First-principles data

Compound	Space group	Functional	net spin moment [μB per atom]
Zr-Ni-Be compound Zr3Ni2Be4	C2/m	DFT (r2SCAN)	0.00